r²SCAN predicts that MgMnTe2 (P-4m2) (remark: not the ground state) has a magnetic moment per atom of 1.25 μ_B/atom.
GGA-PBE gives InLi2Nd (Fm-3m) (remark: not the ground state) a magnetic moment per atom of 0.86 μ_B/atom.
GGA-PBE gives Fe2Lu3MnSn6 (Cmmm) a magnetic moment per atom of 0.55 μ_B/atom.
GGA-PBE gives Co2Fe3Mn (P-3m1) (biaxially strained by +1.5% in the (0001) plane) a magnetic moment per atom of 2.08 μ_B/atom.